Computed values

chalcopyrite LiInTe2 in I-42d by r2SCAN+rVV10 and r2SCAN -> mean polar LO phonon energy 22 meV
orthorhombic LaInO3 in Pnma by r2SCAN meta-GGA -> mean polar LO phonon energy 59 meV
Ca3Sr5Te8 in R-3m by r2SCAN+rVV10 and r2SCAN -> mean polar LO phonon energy 23 meV
GaLaSrO4 in I4mm by r2SCAN meta-GGA -> mean polar LO phonon energy 60 meV
MgSb2Se4 in C2/m by r2SCAN+rVV10 and r2SCAN -> mean polar LO phonon energy 24 meV
half-Heusler SnPdTi by r2SCAN meta-GGA -> mean polar LO phonon energy 30 meV
InS in R-3m by r2SCAN+rVV10 and r2SCAN -> mean polar LO phonon energy 38 meV
ScP5 in P2_1/m by r2SCAN meta-GGA -> mean polar LO phonon energy 31 meV
MgSrTe2 in R-3m by r2SCAN+rVV10 and r2SCAN -> mean polar LO phonon energy 27 meV
ZnMgO2 in Pmc2_1 by r2SCAN meta-GGA -> mean polar LO phonon energy 77 meV
spinel Sc2CdSe4 by r2SCAN+rVV10 and r2SCAN -> mean polar LO phonon energy 32 meV
double perovskite ZrMgLa2O6 by r2SCAN meta-GGA -> mean polar LO phonon energy 66 meV
NaDySe2 in R-3m by r2SCAN+rVV10 and r2SCAN -> mean polar LO phonon energy 27 meV
RhSbAs in P2_1/c by r2SCAN meta-GGA -> mean polar LO phonon energy 28 meV
LiSi2B in P4_2/nmc by r2SCAN meta-GGA -> mean polar LO phonon energy 53 meV
Ca2SrO3 in P-3m1 by r2SCAN meta-GGA -> mean polar LO phonon energy 66 meV
AgTbBaTe3 in Cmcm by r2SCAN+rVV10 and r2SCAN -> mean polar LO phonon energy 17 meV
TaLaON2 in P2_1/c by r2SCAN meta-GGA -> mean polar LO phonon energy 73 meV
MgBa2AsP in Cmc2_1 by r2SCAN+rVV10 and r2SCAN -> mean polar LO phonon energy 28 meV
BaIn2Te4 in P4/nbm by r2SCAN+rVV10 and r2SCAN -> mean polar LO phonon energy 18 meV
SnNaP in P6_3mc by r2SCAN+rVV10 and r2SCAN -> mean polar LO phonon energy 29 meV
PdPt3S8 in R-3m by r2SCAN+rVV10 and r2SCAN -> mean polar LO phonon energy 39 meV
rock-salt BaSe in Fm-3m by r2SCAN+rVV10 and r2SCAN -> mean polar LO phonon energy 22 meV
LiZnN in F-43m by r2SCAN meta-GGA -> mean polar LO phonon energy 71 meV
Ca4GeP4 in P42/nmc by r2SCAN meta-GGA -> mean polar LO phonon energy 38 meV
orthorhombic SnZnN2 in Pna2_1 by r2SCAN meta-GGA -> mean polar LO phonon energy 74 meV
Ca2BaAs2 in P-3m1 by r2SCAN+rVV10 and r2SCAN -> mean polar LO phonon energy 22 meV
CuAg2PO4 in P1 by r2SCAN meta-GGA -> mean polar LO phonon energy 34 meV
B1 CaSe by r2SCAN+rVV10 and r2SCAN -> mean polar LO phonon energy 33 meV
SnSr3S4 in Pmm2 by r2SCAN+rVV10 and r2SCAN -> mean polar LO phonon energy 28 meV
Zn4TeSe3 in P-43m by r2SCAN+rVV10 and r2SCAN -> mean polar LO phonon energy 30 meV
MgBa2O3 in C2/c by r2SCAN meta-GGA -> mean polar LO phonon energy 48 meV